DFT results

GGA-PBEsol predicts that trigonal ordered Hg2NI0.75Cl0.25 (P-3m1) has a bulk modulus B0 of 57 GPa.

GFN1-xTB (tight binding) predicts that orthorhombic ordered In0.25Al0.75P (Pmm2) has a bulk modulus B0 of 70 GPa.

MACE-MPA-0 (machine-learned potential) predicts that monoclinic BK2LiP2 (C2/m) has a bulk modulus B0 of 26 GPa.

SevenNet-0 (machine-learned potential) gives RuIrCo4 (Amm2) a bulk modulus B0 of 230 GPa.

r²SCAN predicts that Cu3NiAl4 (P4/mmm) has a bulk modulus B0 of 147 GPa.

MACE-MPA-0 (machine-learned potential) gives rhombohedral AuBa2P (R-3m) a bulk modulus B0 of 24 GPa.

MACE-MPA-0 (machine-learned potential) gives monoclinic In2LuN10Sc4Y3 (C2) a bulk modulus B0 of 178 GPa.

PET-OMAD-S+D3(BJ) (machine-learned potential) predicts that tetragonal BeCd4SSe4 (I-4) has a bulk modulus B0 of 62 GPa.

MACE-MPA-0 (machine-learned potential) gives tetragonal GeO4Ti (I41/a) a bulk modulus B0 of 173 GPa.

SevenNet-l3i5+D3(BJ) (machine-learned potential) gives triclinic BaBi2F12 (P-1) a bulk modulus B0 of 18 GPa.

Stillinger-Weber (force field) gives monoclinic ordered Cd0.8Zn0.2Se0.2Te0.8 (Cm) a bulk modulus B0 of 47 GPa.

GGA-PBEsol gives monoclinic ordered Sn0.5Ge0.5Se0.5Te0.5 (Cc) a bulk modulus B0 of 40 GPa.

SevenNet-0 (machine-learned potential) gives cubic triiron silicide (Fm-3m) a bulk modulus B0 of 198 GPa.

GGA-PBEsol predicts that LuTlPo2 (R-3m) has a bulk modulus B0 of 35 GPa.

SevenNet-l3i5 (machine-learned potential) predicts that orthorhombic MoNbTa7 (Imm2) has a bulk modulus B0 of 203 GPa.

r²SCAN predicts that triclinic CoFe5 (P-1) has a bulk modulus B0 of 186 GPa.

PET-OMat-S (machine-learned potential) gives tetragonal CuIr3Zn4 (I4/mmm) a bulk modulus B0 of 180 GPa.

SevenNet-0 (machine-learned potential) gives In2AlN2As (Imm2) a bulk modulus B0 of 82 GPa.

MACE-MPA-0 (machine-learned potential) predicts that orthorhombic Al5Ru6W (Cmmm) has a bulk modulus B0 of 238 GPa.

PET-OMat-S (machine-learned potential) predicts that RhAg8 (I4/mmm) has a bulk modulus B0 of 93 GPa.

rVV10 predicts that triclinic ordered IrI0.5Br2.5 (P1) has a bulk modulus B0 of 26 GPa.

r²SCAN predicts that monoclinic ordered Mg0.5Zn0.5SiSbAs (C2) has a bulk modulus B0 of 59 GPa.

PET-MAD-S 1.6+D3(BJ) (machine-learned potential) gives monoclinic AlGa3In2N6 (Pm) a bulk modulus B0 of 176 GPa.

PET-MAD-S 1.6 (machine-learned potential) gives rhombohedral BiMg2N (R-3m) a bulk modulus B0 of 67 GPa.